DFT results

Within optB88-vdW//rev-vdW-DF2, atomic I adsorbed on Al-terminated γ-TiAl(110) precovered with 7.3 I per nm² (1.37 nm² cell) (remark: the same calculation in rev-vdW-DF2 missed its lab check on clean surfaces; the surface itself rearranges; the layer has a lower arrangement that the search missed; the search may have missed a lower arrangement of the layer; may include a further rebuilding of the surface) is found to have an adsorption energy (negative if bound) of -1.83 eV.

CH3 adsorbed on Al/Cu-terminated θ-CuAl2(101) was studied in rev-vdW-DF2 (remark: this method missed its lab check), where its adsorption energy (negative if bound) equals -2.19 eV and its formation energy (against CH4(g) and H2(g)) equals 0.27 eV.

BMe3 adsorbed on bare monoclinic ZrO2(-111) (coverage 0.75 per nm², intact) was studied in rev-vdW-DF2//r2SCAN+rVV10 (remark: not checked against measurements), where its adsorption energy (negative if bound) equals -1.13 eV.

Within r2SCAN+rVV10//rev-vdW-DF2, adsorbed CH<sub>3</sub>OH on Ru(0001) with preadsorbed CH<sub>2</sub>CHCHCH<sub>2</sub> at 2.0 per nm² (1.02 nm² cell) (remark: the same calculation in rev-vdW-DF2 missed its lab check on clean surfaces) is found to have an adsorption energy (negative if bound) of -0.70 eV.

Al(dmap)I2 adsorbed on Al/Cu-terminated η2-CuAl(001) (axes b < c < a) (dmap: 1-dimethylamino-2-propoxide) was studied in rev-vdW-DF2 (remark: this method missed its lab check; some starts fell apart, so it may be short-lived), where its adsorption energy (negative if bound) equals -2.41 eV and its formation energy (against Al(s), CH4(g), H2O(g), NH3(g), HI(g) and H2(g)) equals -1.63 eV.

SiMe4 adsorbed on bare MgO(100) (coverage 0.71 per nm², intact) was studied in HSE06-D3//r2SCAN+rVV10 (remark: not checked against measurements), where its adsorption energy (negative if bound) equals -0.63 eV.

TiF3 adsorbed on Si/Ti-terminated C54-TiSi2(131) (axes a < b < c) was studied in r2SCAN+rVV10//rev-vdW-DF2 (remark: the same calculation in rev-vdW-DF2 missed its lab check), where its adsorption energy (negative if bound) equals -4.17 eV and its formation energy (against Ti(s), HF(g) and H2(g)) equals -7.64 eV.

adsorbed SiH<sub>3</sub>CH<sub>3</sub> on tetragonal MoSi<sub>2</sub>(112) (Si termination, 12.1 O/nm² preadsorbed) (1.24 nm² cell) was studied in RPBE//rev-vdW-DF2 (remark: the same calculation in rev-vdW-DF2 missed its lab check on clean surfaces; the surface itself rearranges; the layer has a lower arrangement that the search missed; may include a further rebuilding of the surface), where its adsorption energy (negative if bound) equals -0.06 eV.

Within RPBE//rev-vdW-DF2, the C(CCH<sub>2</sub>)CHCHCHCH ring adsorbed on Co/Si-terminated CoSi<sub>2</sub>(110) (remark: the same calculation in rev-vdW-DF2 missed its lab check) is found to have an adsorption energy (negative if bound) of -1.23 eV and a formation energy (against CH4(g) and H2(g)) of 9.61 eV.

Within RPBE-D3//r2SCAN+rVV10, HNEt2 adsorbed on Si(111), with one H on each top Si atom (coverage 0.87 per nm², intact) (remark: not checked against measurements) is found to have an adsorption energy (negative if bound) of -0.33 eV.

EtSH adsorbed on bare tetragonal SrTiO3(001), SrO-ended (coverage 0.83 per nm², intact) was studied in HSE06-D3//r2SCAN+rVV10 (remark: not checked against measurements; the real surface's reconstruction is left out; at best metastable, as a reacted form is lower in r2SCAN+rVV10), where its adsorption energy (negative if bound) equals -0.83 eV.

adsorbed C<sub>2</sub>H<sub>4</sub> on Al-terminated Ni<sub>2</sub>Al<sub>3</sub>(10-11) was studied in rev-vdW-DF2 (remark: this method missed its lab check), where its adsorption energy (negative if bound) equals -1.66 eV and its formation energy (against CH4(g) and H2(g)) equals 0.70 eV.